Computed values

formula & method & remark & result \\
\hline
orthorhombic SrTa2O6(101)/rhombohedral Ba3Nb2O8(01-12) interface & r2SCAN+rVV10 with HSE06 band edges & - & valence band discontinuity ΔE_v (positive if higher in SrTa2O6) 0.297 eV; conduction band discontinuity ΔE_c (positive if higher in SrTa2O6) -1.09 eV \\
rhombohedral KErS2(0001)/trigonal SnSe2(0001) interface & r2SCAN+rVV10 with HSE06 band edges & 4f levels left out & valence band discontinuity ΔE_v (positive if higher in KErS2) 0.709 eV; conduction band discontinuity ΔE_c (positive if higher in KErS2) 2.64 eV \\
trigonal SrMg2Bi2(10-11)/SiO2(101) [I-42d] interface & r2SCAN+rVV10 with HSE06 band edges & - & valence band discontinuity ΔE_v (positive if higher in SrMg2Bi2) 5.99 eV; conduction band discontinuity ΔE_c (positive if higher in SrMg2Bi2) -1.27 eV \\
orthorhombic PtGeSe(010)/cubic BaSnO3(110) interface, lattice match 4 & r2SCAN+rVV10 with HSE06 band edges & - & valence band discontinuity ΔE_v (positive if higher in PtGeSe) 2.37 eV; conduction band discontinuity ΔE_c (positive if higher in PtGeSe) 0.685 eV \\
InSe(0001) [P-6m2]/trigonal La2O3(0001) interface & r2SCAN+rVV10 with HSE06 band edges & - & valence band discontinuity ΔE_v (positive if higher in InSe) 0.580 eV; conduction band discontinuity ΔE_c (positive if higher in InSe) -3.59 eV \\
tetragonal SnO(001)/monoclinic AlGa3N4(010) [wurtzite (11-20)] interface & r2SCAN+rVV10 with HSE06 band edges & - & valence band discontinuity ΔE_v (positive if higher in SnO) 1.24 eV; conduction band discontinuity ΔE_c (positive if higher in SnO) -2.25 eV \\
cubic Na3OCl(110)/tetragonal InGaSb2(100) [zincblende (110)] interface, lattice match 2 & r2SCAN+rVV10 with HSE06 band edges & - & valence band discontinuity ΔE_v (positive if higher in Na3OCl) -3.18 eV; conduction band discontinuity ΔE_c (positive if higher in Na3OCl) 0.369 eV \\
hexagonal MoS2(0001)/orthorhombic Bi2MoO6(100) interface & r2SCAN+rVV10 with HSE06 band edges & - & valence band discontinuity ΔE_v (positive if higher in MoS2) 1.83 eV; conduction band discontinuity ΔE_c (positive if higher in MoS2) 0.228 eV \\